DFT results

Task: estimate the revPBE result for the (001) surface of LiH (Fm-3m) (22.1 Å film).
Answer: calculated band gap 2.49 eV